Simulation summary

At the HSE06 level, the (112̄0) face of Mg₂Cd₃Te₅ (magnesium cadmium telluride) in R3m (9.2 Å thick film) shows an ionization energy of 6.03 eV.